Computed values

the gas-phase reaction HfCl3(NiPr2) → HfHCl3 + iPrN=CMe2
functional: transition-state theory on ωB97M-V//PBE0-D3(BJ)
remark: not checked against measurements; the saddle lies below the separated products
lg(k∞/s⁻¹) at T = 200 °C: -5.2
lg(k∞/s⁻¹) at T = 300 °C: -1.9
lg(k∞/s⁻¹) at T = 400 °C: 0.4

Ti-for-Mo substitution in a freestanding 2H-phase MoS2 monolayer
functional: HSE06
remark: such sites, shapes and spins missed their lab check
shortest Ti–S bond length, charge state +1: 2.41 Å
Bader charge on Ti (q = +1): 1.74 e
shortest Ti–S bond length, charge state 0: 2.40 Å
Bader charge on Ti (q = 0): 1.73 e
net spin polarization N_↑ − N_↓ in the -1 charge state: 1 μB
shortest Ti–S bond length, charge state -1: 2.37 Å

a-InGaZnO4, Ga atom (bonded to 5 O; 3.86 Å from the defect) at an O vacancy holding two H (charge +2; as one H on metal and a hydroxyl; the missing O was bonded to 1 In, 1 Ga and 1 Zn; nearest metals Ga at 1.8 Å, In at 2.4 Å, Zn at 2.5 Å, Zn at 3.0 Å and Ga at 3.6 Å)
functional: LAK on r2SCAN geometries
remark: such values missed their lab check; a learned potential made the glass
⁷¹Ga NMR quadrupolar coupling parameter C_Q: -16.5 MHz

Mo5Ge3C [P63/mcm], r2SCAN structure
functional: HSE06
ρ₀λ product along a (constant mean free path approximation): 31.2 ×10⁻¹⁶ Ω m²
ρλ along the c axis at constant λ: 8.47 ×10⁻¹⁶ Ω m²
ρλ product (constant mean free path, from the direction-averaged conductivity): 16.5 ×10⁻¹⁶ Ω m²

Al [Fm-3m], free-standing 0.59 nm diameter [111] nanowire, 12 atoms per repeat, 300 K, current along the wire
functional: RPBE on rescaled r2SCAN geometries
remark: not checked against measurements; partly reconstructed from the ideal cut; gapped, so only thermal carriers conduct and the value is very unsure
ballistic conductance: 0.0081 G₀
Sharvin conductance per unit area: 0.0022 ×10¹⁵ S/m²
ballistic conductance per unit area relative to bulk: 0.0015
σ/σ_bulk in the constant relaxation time approximation with τ = τ_bulk: 0.0002

Y + La system (two neutral atoms in free space), lowest-energy state found, μ > 0 for La(δ+) polarity
functional: scalar-relativistic r2SCAN
dipole moment at a separation of 1.4 Å: 0.86 D
dipole moment at a separation of 1.5 Å: 1.13 D
dipole moment at a separation of 1.6 Å: 1.04 D
dipole moment at a separation of 1.8 Å: 0.73 D
dipole moment at a separation of 2 Å: -0.11 D
dipole moment at a separation of 2.2 Å: 0.64 D

scission of chemisorbed CH3Cl into adsorbed CH3 and adsorbed Cl on CsCl-type RuSi(110) with Ru/Si termination
functional: harmonic transition-state theory on r2SCAN+rVV10//rev-vdW-DF2
remark: the same calculation in rev-vdW-DF2 missed its lab check on barriers
log10 of the forward rate constant in s⁻¹ at 200 °C: 1.3
log10 of the forward rate constant in s⁻¹ at 300 °C: 3.4
log10 of the forward rate constant in s⁻¹ at 400 °C: 4.9
common logarithm of the rate constant of the back reaction in s⁻¹ per site, at 300 °C and unit coverages: -1.6
log10 of the reactive sticking coefficient at 300 °C: -7.0

Si(SiH3)(CH3)(OH)-H in aqueous solution, prior to attack on the bond marked by the dash
functional: B3LYP-D4/C-PCM
r(Si–H_leaving): 1.492 Å

bare Cu(111) slab, C atom (bonded to 2 H and C, and to Cu of the surface; one of 2 alike) of intact adsorbed C2H4, surface concentration Γ = 1.14 nm⁻²
functional: r2SCAN+rVV10
length of the C–H bond: 1.08 Å
carbon–carbon bond length: 1.38 Å
C–Cu(surf) bond length: 2.19 Å
z − z(top heavy atom of the adsorbate-free surface): 2.3 Å

gas-phase dissociative ionization e⁻ + ZrCl2(NMe2) → ZrCl2 + NMe2⁺ + 2 e⁻
functional: CCSD(T)//ωB97X-D3(BJ)
remark: not checked against measurements; a ground state's spin is unsure; the ion is taken intact, though it has a lower isomer
thermochemical onset at 0 K: 13.21 eV

gaseous Al2(C2H6NO)2(Et)4 in the saturated vapor over solid Al2(C2H6NO)2(Et)4 (C2H6NO has SMILES NCC[O-]), molecular crystal, sp. gr. P21/c, Z(primitive) = 2
functional: rev-vdW-DF2
remark: this method missed its lab check on differences between like compounds; melting and decomposition are ignored; this method overstates metal-organics' vapor pressures, on average over tenfold; this functional's sublimation energies depend on the pseudopotentials
mole fraction at T(P_vap = 1 Torr): 0.92

free-standing (111) slab of polar orthorhombic (Pca21) ZrO2 with 2 cation layers, polar along c, added OH⁻/H⁺ ion pairs at 1 per 46 Å² cell, anion on the positive face and cation on the negative
functional: r2SCAN+rVV10
remark: not checked against measurements; sensitive to the arrangement of H; the k-mesh can miss a band edge
bulk-based EA of the positively polarized surface: 2.50 eV
EA (bulk band edge, negative polar face): 2.18 eV

gaseous ZrClBr2, name: dibromochlorozirconium
functional: CCSD(T)//ωB97X-D3(BJ)
remark: not checked against measurements; a ground state's spin is unsure
adiabatic electron affinity: 1.43 eV
first VDE of the corresponding monoanion: 1.70 eV

amorphous In-Ga-Zn oxide (In:Ga:Zn = 2:1:1), O atom (neighbours Ga at 1.85 Å (which has 4 O), Ga at 1.86 Å (4 O), Zn at 1.99 Å (4 O); 2.59 Å from the defect) at an O vacancy (charge +1; the missing O was bonded to 2 In and 2 Zn; nearest metals Zn at 1.9 Å, Zn at 2.0 Å, In at 2.4 Å, In at 2.5 Å and Ga at 3.3 Å)
functional: r2SCAN
remark: a learned potential made the glass; it may ionize in a larger cell; this form is never the stable one in HSE06
integrated s spin density within the atom's PAW sphere: 0.003 electrons
α minus β p-electron population in the atom's PAW sphere: 0.022 electrons

the gas-phase dissociation Rh(hfac)(C2H4) → Rh(C2H4) + hfac, hfac: hexafluoroacetylacetonato
functional: r2SCAN-D4//ωB97X-D3(BJ)
remark: not checked against measurements
dissociation energy at 0 K: 3.97 eV

hexagonal Ti5Si3 [P6_3/mcm, no. 193], diffusion of interstitial Al
functional: r2SCAN
remark: not checked against measurements
migration energy along [001]: 2.20 eV
E_m (3D), upper bound: 4.13 eV
E_sol of Al at the highest saddle point (μ_Al = E_bulk): 3.16 eV
ΔE (true interstitial − most stable form, on a host atom's site): 0.56 eV
migration barrier for purely interstitial diffusion, without occupying a host lattice site: 1.64 eV